DFT results

Ga2BiSbS4 (P2, no. 3) was studied in HSEsol (remark: doubtful: the cell and its end members may not have kept one structure), where its ΔE_mix vs. P2/c GaBiS2 and P2/c GaSbS2 equals -0.942 meV atom⁻¹.